DFT results

crystal	symmetry	case	functional	remark	result
V3B4	Immm	-	r2SCAN	-	a-axis plasma energy 5.3 eV; ħω_p,b 4.8 eV; plasma energy along the c axis 4.9 eV
strontium nickelate	P63mc, hexagonal	-	r2SCAN+U with spin–orbit coupling	-	intrinsic Seebeck coefficient along the a axis at 900 K 376 μV/K; undoped c-axis Seebeck coefficient at 900 K -281 μV/K
Li2ZrTeO6	R3	-	r2SCAN	signs depend on the cell's orientation	piezoelectric strain coefficient d11 0.6 pC/N; piezoelectric strain coefficient d14 -0.4 pC/N; piezoelectric strain coefficient d15 0.5 pC/N; piezoelectric strain coefficient d22 1.4 pC/N; piezoelectric strain coefficient d31 -3.1 pC/N; piezoelectric strain coefficient d33 0.8 pC/N
PbHfS3	Pnma	-	r2SCAN	-	Hf–S nearest-neighbor distance 2.50 Å; Pb–S nearest-neighbor distance 2.72 Å
AgGa3As2Se2	P-4m2	-	r2SCAN	-	effective longitudinal optical phonon frequency 26 meV
Ba3Nb2O7	I4/mmm, tetragonal	-	r2SCAN	-	linear thermal expansion coefficient α_a at 300 K 8.6 ×10⁻⁶ K⁻¹; linear thermal expansion coefficient α_b at 300 K 8.6 ×10⁻⁶ K⁻¹; linear thermal expansion coefficient along the c axis at 300 K 8.8 ×10⁻⁶ K⁻¹
calcium molybdate	C2/m, monoclinic	valence-band holes	HSE06 with spin–orbit coupling	The holes are so heavy that they may hop rather than move in bands, which the calculation assumes	largest ratio of power factor to scattering time at 300 K 3.0 ×10¹⁰ W/(m K² s); largest ratio of power factor to scattering time at 600 K 5.6 ×10¹⁰ W/(m K² s); largest ratio of power factor to scattering time at 900 K 6.6 ×10¹⁰ W/(m K² s)
Ag6SbAsS6	R3, rhombohedral	conduction-band electrons	r2SCAN with spin–orbit coupling	-	maximum PF/τ at 300 K with a Seebeck coefficient of at least 100 μV/K in magnitude 9.1 ×10¹⁰ W/(m K² s)
Pd3PtS4	P42/m, tetragonal	conduction-band electrons	r2SCAN with spin–orbit coupling	The undoped crystal's own electrons and holes change the coefficient by 10 μV/K or more up to 10¹⁹ per cm³ at 300 K, up to 10²⁰ at 600 K and up to 10²⁰ at 900 K, and the second set's often at heavier doping and lower temperature too. Those values hang on the gap, and on giving electrons and holes the same relaxation time. r2SCAN usually makes a gap too narrow. HSE06 gives these bands a gap of 0.76 eV	absolute Seebeck coefficient S(T = 600 K) at doping level N = 1e+18 cm⁻³ -16 μV/K; absolute Seebeck coefficient S(T = 600 K) at doping level N = 1e+19 cm⁻³ -38 μV/K; absolute Seebeck coefficient S(T = 600 K) at doping level N = 1e+20 cm⁻³ -128 μV/K; absolute Seebeck coefficient S(T = 600 K) at doping level N = 1e+21 cm⁻³ -78 μV/K
Cs2NaLi2I5	C2/m, monoclinic	-	r2SCAN+rVV10	-	averaged Cs self-IFC 25 N/m; averaged Na self-IFC 22 N/m; averaged Li self-IFC 32 N/m; averaged I self-IFC 33 N/m
Zr5AgSb3	P63/mcm	-	r2SCAN	-	averaged Zr self-IFC 140 N/m; averaged Ag self-IFC 100 N/m; averaged Sb self-IFC 142 N/m
BTe	R-3m	-	r2SCAN with spin–orbit coupling	-	n_i at 900 K 1.2e+16 per cm³